First-principles data

SevenNet-0 (machine-learned potential) gives ordered Hf0.5Zr0.5SnO4 (space group #2) (1/1 superlattice) a G_VRH of 82.41 GPa, a Young's modulus (Voigt–Reuss–Hill average) of 214.3 GPa, a highest Γ-point phonon frequency of the simulation cell of 725.5 cm⁻¹, a polycrystalline Poisson's ratio ν (Hill average) of 0.300, a longitudinal acoustic velocity (polycrystalline average) of 6.498 km s⁻¹ and an aggregate shear-wave velocity VS of 3.471 km s⁻¹.